Calculated properties

Formula, Space group, System, Theory, Result, lab value
Mg2LaInSi, I4mm, "(100) surface, 4.4 Å film", DFT (r2SCAN), work function 3.39 eV, -
TiIrPdCu, F-43m, "(110) surface, 6.4 Å film", DFT (PBEsol), density of states within about 0.2 eV of the Fermi level 0.536 states/eV per atom, -
hexagonal Ti2RuAl3, No. 194, "neutral missing Ti atom (v_Ti), 36 atoms/cell", DFT (LDA), density of states within about 0.4 eV of the Fermi level 0.914 states/eV per atom, -
(001)-oriented monoclinic Ca5Au2 surface, No. 15, 11.4 Å thin film, DFT (r2SCAN), density of states within about 0.2 eV of the Fermi level 0.757 states/eV per atom, -
HfRh4Ga3, P4/mmm, "Si substituting for Ga (site 2 of 3), 1 in 12", DFT (PBEsol), density of states within about 0.4 eV of the Fermi level 0.376 states/eV per atom, -
chalcopyrite copper aluminum diselenide, -, "Ni at the Cu position (Ni_Cu), sublattice concentration 1/16", hybrid DFT (HSE06), theoretical widest gap near the Fermi level 2.221 eV; theoretical gap between filled and empty levels 2.221 eV; net spin moment of the cell 1 μB; largest spin moment on one atom 0.948 μB, undoped CuAlSe2 (I-42d): band gap 2.6 eV
Sc3CoAu2, P4/mmm, "neutral Sc-on-Co antisite, 24-atom cell", BEEF-vdW, density of states within about 0.4 eV of the Fermi level 0.880 states/eV per atom; net spin moment of the cell 0.003 μB; largest spin moment on one atom 0.002 μB, -
Li5CuO4, P-1, "(100) surface, 6.6 Å film", r²SCAN+D3(BJ), surface energy 0.94 J/m², -